Calculations on Hf5Al in Cmmm, no. 65 with r²SCAN yield a resistivity–mean free path product along the worst axis of 16.7 ×10⁻¹⁶ Ω m².
With r²SCAN, we obtain for CaMg6Ni6 in Immm, no. 71 a wavelength of the dip in reflectivity of 480 nm and a dip reflectivity R_dip of 44 %.
Calculations on W2MnB2 in P4/mbm, no. 127 with r²SCAN yield a resistivity–mean free path product along the worst axis of 17.5 ×10⁻¹⁶ Ω m².
With r²SCAN, we obtain for Mg4Pd3Ga in P4/mmm, no. 123 an interband ε2 at 3 eV of 8.2 and an interband ε2 at 5 eV of 4.3.
With r²SCAN, we obtain for Ti8Mo2Rh in C2/m a hyperbolic window width of 0.00 eV and an average interband dielectric loss factor ε″ over the 800–2500 nm band of 49.
With r²SCAN, we obtain for La2Pt4GaGe3 in P-4m2, no. 115 an interband ε2 at 3 eV of 8.1 and an interband ε2 at 5 eV of 8.3.
Calculations on MgCdPtO4 in Imma, no. 74 with r²SCAN yield a VB1–VB2 splitting of 0.22 eV.
Calculations on Ba2Cu3O4Br2 in I4/mmm, no. 139 with r²SCAN+U yield a magnetisation μ0M of 0.051 T.